Calculated properties

* MnTa$_7$Nb$_8$S$_8$ (P4mm, tetragonal), double counting: fixed, bands: pbesol, kelvin: 600: PBEsol+DMFT at 600 K with a fixed double counting, paramagnetic paramagnet's gap by DMFT 0.0 eV, lasting local moment by DMFT 2.49 μB, instantaneous local moment by DMFT 3 μB
* argentous oxide (Fd$\bar{3}$m, cubic): DD-r2SCANH with spin-orbit coupling computed band gap 3.84 eV [expt.: Ag2O (Pn-3m): band gap = 1.2 eV]
* BiTiSiO5 (P212121): r2SCAN+U+rVV10 computed least direct gap 1.41 eV
* Nb$_{10}$V$_{14}$InSn$_7$H$_2$ (Cmmm, orthorhombic), (201)-oriented surface: r2SCAN meta-GGA surface energy 1.88 J/m²
* Pt$_3$AlO$_2$ (P$\bar{3}$m1, trigonal): r2SCAN meta-GGA energy of formation -1.42 eV per atom
* MnFeIn2O6 (R3m): r2SCAN+U bulk modulus 187 GPa
* aluminum thiophosphate (P$\bar{4}$2c, tetragonal): HSE06 hybrid DFT computed band gap 3.73 eV
* CuGa$_3$P$_2$S$_2$ (P$\bar{4}$m2, tetragonal), (001)-oriented surface: r2SCAN+rVV10 ionization potential 6.11 eV